Calculated properties

Q: What does rev-vdW-DF2 give for the band of the O-H stretch of weakly hydrogen-bonded OH bonded to Si (the higher in wavenumber of 2 such; 3 modes per cell) at the reacting site before the step O-H* + HfI4 → O-HfI3* + HI on α-cristobalite SiO2(101) with 4.9 single silanols per nm² (1.6 nm² cell) (remark: not checked against measurements)?
A: The infrared intensity (per cell, field normal to the surface) is 8.3 km/mol.

Q: What does rev-vdW-DF2 give for an ordered monolayer of the phosphonic acid C4H11O3P (R-PO(OH)2 → RPO3H* + ½ H2, R = butyl) on unpassivated θ-TaN(0001), Ta-terminated (coverage 3.84 molecules nm⁻², 2 per surface cell) (remark: this kind of calculation missed its lab check; such tilts were far too large; a head's P has sunk onto the metal, so it's no plain phosphonate; a proton has passed between the heads, so the equation gives their average form)?
A: The mean tilt of the tails from the surface normal is 56 degrees.

Task: estimate the r²SCAN result for the N_O–Ta_Hf pair in Hf1 O4 Zr1 (space group Pc, #7) (polar orthorhombic polymorph, (001) planes occupied alternately by hafnium and zirconium, defect of net charge +2 at the oxygen position 2.04 to 2.13 Å from 2 Hf and 2.17 Å from 1 Zr) (remark: such values missed their lab check).
Answer: initial-state O 1s binding-energy shift from the perfect crystal (one atom 1.4 Å from the defect's centre) 2.61 eV, initial-state O 1s binding-energy shift from the perfect crystal (one atom 2.1 Å from the defect's centre) 0.77 eV, initial-state O 1s binding-energy shift from the perfect crystal (one atom 2.2 Å from the defect's centre) 0.40 eV, initial-state O 1s binding-energy shift from the perfect crystal (one atom 2.5 Å from the defect's centre) 0.79 eV, initial-state O 1s binding-energy shift from the perfect crystal (one atom 2.7 Å from the defect's centre) 0.64 eV and initial-state O 1s binding-energy shift from the perfect crystal (one atom 3.0 Å from the defect's centre) 0.69 eV

Q: What does LDA give for perovskite BaTiO₃ with 2 Gd substituting for Ba and 1 Ba vacancy per 8 formula units (most stable configuration found, fully relaxed, P4mm symmetry, pseudocubic a ≤ b ≤ c) (remark: not checked against measurements; functionals give different forms of the perovskite cell; includes local shifts around the defects)?
A: The mean polar displacement of Ti along a is 0.000 Å, the mean polar displacement of Ti along b is 0.000 Å and the mean polar displacement of Ti along c is 0.228 Å.

Task: estimate the rev-vdW-DF2 result for the reaction AlH(CH3)2(g) → 1/4 Al4C3(s) + H2(g) + 5/4 CH4(g) (remark: this method missed its lab check, putting depositions too far uphill).
Answer: electronic reaction energy -1.36 eV, reaction free energy with each gas at 1 bar (200 °C) -1.75 eV, reaction free energy with each gas at 1 bar (300 °C) -1.82 eV and reaction free energy with each gas at 1 bar (400 °C) -1.89 eV

Q: What does RPBE//r²SCAN+rVV10 give for the removal of one surface atom as SiF4(g) on Si(111)-F surface with 5.2 nm⁻² of additional adsorbed F on top of one F per top Si atom (cell area 1.15 nm²) (remark: not checked against measurements; a rebuilt layer, which a real surface needn't reach; an upper bound)?
A: The removal energy (at the easiest site found, with any ligands taken from the surface) is 0.63 eV.

Task: estimate the DD-RSH-CAM + a hydrogenic model with r²SCAN's band mass result for a Te_Sb center in cubic Al4 As1 Sb3 (space group P-43m, #215) (alloy with ordered site occupancies) (remark: spin-orbit coupling matters here, and is left out; this method missed its lab check).
Answer: transition level above valence band (+1/0) 1.45 eV and transition level below conduction band (+1/0) 0.02 eV

Task: estimate the B2GP-PLYP-D3(BJ)//ωB97X-D3(BJ) result for the gas-phase dissociation Nb(tBu)Cl4 → NbCl4 + tBu (remark: not checked against measurements).
Answer: bond dissociation energy at 0 K 1.40 eV

Task: estimate the optB88-vdW//rev-vdW-DF2 result for TaI₅ on Al₃Ta(110) with Al termination and an I precoverage of 5.7 per nm² (A = 1.4 nm²) (remark: the same calculation in rev-vdW-DF2 missed its lab check on clean surfaces).
Answer: adsorption energy (negative if bound) -0.90 eV

Q: What does DD-PBE0 on HSE06 geometries give for Hg on Sn's site in rutile SnO2 (space group P42/mnm) (charge 0, spin 1, about D2h symmetry, nucleus: Sn with 6 O at 2.05 to 2.07 Å, 3.75 Å from the atom with the most spin, mean of 4 alike) (remark: the isotropic part lacks core polarization)?
A: The isotropic ¹¹⁹Sn hyperfine coupling a is 52.8 MHz and the axial ¹¹⁹Sn hyperfine coupling b (A∥ = a + 2b) is -1.59 MHz.

Task: estimate the DD-r²SCAN result for the B_C–V_Si pair in 4H-SiC (on the hexagonal site of Si and the quasi-cubic site of C, magnetic moment 1 μB at charge +2 and 0 μB at charge +1, metastable configuration at charge +1) (remark: it has rearranged away from the named sites; a lower state was found; one charge is never the lowest (negative U); the same atoms are lower as another defect).
Answer: transition level above valence band (+2/+1) 1.51 eV and transition level below conduction band (+2/+1) 2.00 eV

Q: What does rev-vdW-DF2 give for the elementary step SiH₂Cl₂* → SiHCl₂* + H* on CoSi(100) (Co/Si termination) precovered with 1.9 cyclopentadienyl (Cp) per nm² (A = 1.56 nm²) (remark: this method missed its lab check on clean surfaces' barriers)?
A: The activation barrier from the adsorbed reactant is 0.26 eV, the reverse activation barrier from the separately adsorbed products is 0.26 eV and the energy of the transition state relative to the gas-phase reactant is -1.61 eV.

Task: estimate the HSE06 result for V_O–N complex near the a-Al₂O₃/a-InGaZnO₄ interface (a-Al₂O₃ side of interface 1, d = 2.0 Å) (remark: one site in one model; the defect moves or rebonds away from this site; this method missed its lab check).
Answer: isotropic N-14 hyperfine coupling of the atom with the most spin (charge state +4) 51.2 MHz

Q: What does r²SCAN give for the C_As–Ga_As pair in zinc-blende GaAs (charge -1, Cs symmetry, local vibrational mode: the 2nd highest of 3) (remark: the structure may be metastable in r2SCAN; may depend on the cell's size and k-points)?
A: The share of the mode's kinetic energy (on the defect's C) is 0.93, the share of the mode's kinetic energy (on a Ga 2.04 Å from the defect's C) is 0.02 and the angle of the motion from a ⟨100⟩ direction (for the defect's C) is 7 degrees.

Q: What does HSE06 give for the Nb_Hf–Si_Hf pair in monoclinic HfO₂ (charge 0, spin 1/2, about C1 symmetry, nucleus: Nb with 7 O at 2.01 to 2.27 Å, part of the defect and with the most spin) (remark: transition-metal guests' couplings missed their lab check; much of the isotropic part may be the PAW potential's error; the PAW potential put a test molecule's isotropic part far off; the orbital term is left out, and may be large)?
A: The principal ⁹³Nb hyperfine value (smallest in size) is -142 MHz, the principal ⁹³Nb hyperfine value (middle in size) is -162 MHz, the principal ⁹³Nb hyperfine value (largest in size) is -467 MHz and the core-polarization part of the isotropic ⁹³Nb hyperfine coupling is -49.0 MHz.

Q: What does r²SCAN+rVV10 give for MeOH adsorbed on bare diamond(100), with symmetric dimers (2×1) (molecular adsorption, coverage 0.99 nm⁻²) (remark: a lower magnetic state wasn't used; at best metastable, as a reacted form is lower in r2SCAN+rVV10)?
A: The shortest nonbonded distance from adsorbate O to surface C is 2.73 Å, the largest change in C-H bond length on adsorption is 0.009 Å, the largest change in C-O bond length on adsorption is 0.005 Å and the largest change in O-H bond length on adsorption is 0.003 Å.

Q: What does HSE06 give for an O dangling bond (backed by one Si) with F in place of the O near the interface of SiO2 on Si0.5Ge0.5(001) strained to Si (a-SiO₂ side of interface 1, d = 5.5 Å) (remark: one site in one model)?
A: The net spin moment (charge state 0) is 0.00 μB, the length of the F atom's shortest bond, to Si (charge state 0) is 1.577 Å and the intrinsic atomic orbital (IAO) charge of the F atom (charge state 0) is -0.55 e.

Q: What does HSE06 on r²SCAN geometries give for an O atom (bonded to 2 In and 2 Zn at 1.96 to 2.20 Å) in amorphous InGaZnO4 (cooled at 3 K/ps) (defect-free, quenched sample 6) (remark: such values missed their lab check; a learned potential made the glass)?
A: The quadrupole coupling C_Q of ¹⁷O is 3.65 MHz.

Task: estimate the r²SCAN+rVV10 result for the etch step (*N)2(*NH)SiF + COF2(g) → (*N)2SiF2 + *NH(COF) (COF2 breaking the Si-N back bond (to *NH)) on (0001) surface of β-Si₃N₄ terminated by F (6.0 nm⁻²) and NH (6.0 nm⁻²) (in-plane cell area of 1.50 nm²).
Answer: change in the cell's outward dipole (at the transition state, from the surface before the step) -0.34 e Å and change in the cell's outward dipole (with the products adsorbed, from the surface before the step) -0.34 e Å

Task: estimate the HSE06 ΔSCF on r²SCAN geometries result for the Sn_Ga–Hᵢ pair in monoclinic Ga₂O₃ (charge 0, on the Ga site with 6 O at 1.94 to 2.07 Å, atom: O with 2 Ga at 1.86 Å and 1 Sn at 2.03 Å, 2.0 Å from the defect) (remark: such values missed their lab check).
Answer: core-level O 1s binding-energy shift (relative to the same site in the perfect crystal) 0.40 eV and core-level O 1s binding-energy shift (relative to the mean over O's sites in the perfect crystal) 0.53 eV

Q: What does harmonic transition-state theory on r²SCAN+rVV10//rev-vdW-DF2 give for the reaction Rh(C2H4)2(Cp)* + O* → Rh(cyclo[CCHCHCHCH])(C2H4)2* + OH* on Rh(111) (remark: the same calculation in rev-vdW-DF2 missed its lab check on barriers; an adsorbate's ring lies on the surface, and has nearly left its metal; the slab's lower magnetic state isn't used)?
A: The log10 of the backward rate constant in s⁻¹ (300 °C, per site at unit coverages) is -11.3.

Q: What does G0W0@ωB97X-D3(BJ)//ωB97X-D3(BJ) give for gaseous P(vinyl)2 (name: divinylphosphorus) (remark: not checked against measurements)?
A: The binding energy of occupied level 13 (counted from the highest, with levels of like energy grouped) is 17.8 eV, the binding energy of occupied level 14 (counted from the highest, with levels of like energy grouped) is 19.0 eV, the binding energy of occupied level 15 (counted from the highest, with levels of like energy grouped) is 20.8 eV, the binding energy of occupied level 16 (counted from the highest, with levels of like energy grouped) is 24.3 eV and the binding energy of occupied level 17 (counted from the highest, with levels of like energy grouped) is 24.9 eV.

Task: estimate the LDA result for Hf₀.₅Zr₀.₅O₂, tetragonal, S.G. P42/nmc, N on 3.12% of anion sites, compensating O vacancies on 1.56% of O sites (epitaxially strained to the (111) plane of the polar phase at +2% biaxial strain, in its own lowest-energy orientation, single Hf₁₆Zr₁₆O₆₁N₂ SQS) (remark: the same calculation in r2SCAN+rVV10 missed its lab check; the tetragonal cell is distorted, and is tetragonal only on average; linear only in small fields).
Answer: mean static permittivity (at fixed strain) 37.4, static permittivity normal to the film (at fixed strain, with its fourfold axis at about 55° to the film's normal) 35.9, lowest principal static permittivity (at fixed strain) 21.4, middle principal static permittivity (at fixed strain) 39.4 and highest principal static permittivity (at fixed strain) 51.5

Task: estimate the r²SCAN result for an In atom (bonded to 6 O; 3.45 Å from the defect) at an O vacancy holding one H (charge +1; as H on metal; the missing O was bonded to 2 In and 1 Ga; nearest metals Ga at 1.9 Å, In at 2.1 Å, In at 2.7 Å, In at 3.3 Å and In at 3.5 Å) in amorphous In-Ga oxide (In:Ga = 2:1) (remark: such values missed their lab check, which had only other elements; a learned potential made the glass).
Answer: quadrupole coupling C_Q of ¹¹⁵In -219 MHz and field-gradient asymmetry η 0.38

Task: estimate the harmonic transition-state theory on RPBE//rev-vdW-DF2 result for the reaction CH3C(CH)OH* → CH3C(CH)O* + H* on Al/Cu-terminated η2-CuAl(001) (axes b < c < a).
Answer: log10 of the forward rate constant in s⁻¹ (200 °C) 9.8, log10 of the forward rate constant in s⁻¹ (300 °C) 10.4, log10 of the forward rate constant in s⁻¹ (400 °C) 10.8 and log10 of the backward rate constant in s⁻¹ (300 °C, per site at unit coverages) 0.5

Q: What does r²SCAN+rVV10 with HSE06 band edges give for a B_Pb center in clausthalite (PbSe) (at the chemical-potential limit giving the lowest formation energy, Δμ(B) = -0.15 eV, Δμ(Pb) = -1.01 eV (elemental references)) (remark: not checked against measurements)?
A: The formation energy with Fermi level at valence band top (charge +1) is 1.22 eV and the formation energy with Fermi level in mid gap is 1.58 eV.

Q: What does optB86b-vdW on r²SCAN geometries give for scandium diffusion via vacancies in hexagonal Al1 C1 Ti2 (space group P6₃/mmc, #194) (substituting for Al, as a complex with a vacant Al site) (remark: not checked against measurements; a structure wasn't relaxed in its final electronic state)?
A: The solute-vacancy binding energy (positive if they attract) is 0.00 eV.

Q: What does PBEsol give for the band of the rock of CH3 bonded to Si (mixed with the antisymmetric Si-C stretch of CH3 bonded to Si; the 3rd highest in wavenumber of 4 such; 2 modes per cell) at the reacting site after the step SiMe3(NMe2) → SiMe3* + NMe2* on bare InP(110) surface (simulation cell of 1.5 nm²) (remark: not checked against measurements; the product may have lower forms; rough, from few k-points)?
A: The infrared intensity (per cell, summed over both in-plane directions) is 34 km/mol.

Task: estimate the PBEsol result for diffusion of the Ir self-interstitial along the coincidence interface of IrAl(110) with Ta-terminated WC-type TaN(0001) (9:16 surface unit cells, twist angle 5.9°, in-plane strain in TaN of -0.4% and -4.2%) (remark: the same calculation in r2SCAN missed its lab check; an idealized interface; a path might leave an antisite behind; may depend on the cell's width).
Answer: migration barrier in the easiest direction minus the bulk's, plus the segregation energy -2.33 eV

Task: estimate the r²SCAN+rVV10 result for SiH2(NEt2)2 adsorbed on hydroxylated bixbyite In2O3(111), with 3.4 bridging OH per nm² (molecular adsorption, coverage 0.56 nm⁻²) (remark: at best metastable, as a reacted form is lower in r2SCAN+rVV10; a bond of the surface opens).
Answer: deformation energy of the surface 0.91 eV, deformation energy of the adsorbate 1.93 eV, interaction energy of the deformed adsorbate and surface -4.55 eV and nonlocal dispersion term of the adsorption energy -0.81 eV

Q: What does RPBE on rescaled r²SCAN geometries give for a free-standing 1.23 nm thick (11-20) film of Cu2Al3 (space group P-3m1) (6 atomic layers)?
A: The density of states at the Fermi level is 0.308 states/(eV atom).

Task: estimate the r²SCAN with HSE06 band edges result for a C_F center in fluorite CaF₂ (remark: the host's gap may be too narrow).
Answer: transition level above valence band (+2/+1) 3.78 eV, transition level below conduction band (+2/+1) 5.67 eV, transition level above valence band (-1/-2) 8.26 eV and transition level below conduction band (-1/-2) 1.19 eV